Formula, Symmetry, System, Functional, Computed VBM–CBM gap [eV], lab value
Ba2BeN2, I4/mmm, -, DD-RSH-CAM, 2.1, -
Ta₂Pd₃Ru₃Si₄, I4/mmm, -, HISS, 0.0, -
chalcopyrite copper indium diselenide, -, -, MS-B86bl, 0.0, "band gap 1.02 eV (chalcopyrite, approximate)"
GaAlSb2, R3m, -, HSE12s, 1.0, -
SnPb₂SiO₈, Cmmm, -, HISS+SOC, 2.2, -
2H-AuAlO₂, -, -, r2SCAN+SOC, 1.0, -
Sr₂GaGe, Amm2, in the Ca₂GaGe lattice, HSE06 hybrid DFT, 0.0, -
WMoSn, I4/mmm, (001) in-plane biaxial strain of -1%, rev-vdW-DF2, 0.0, -